LDA+U predicts that BaCu2O2 (I41/amd) has a CBM effective mass of 0.35 m0.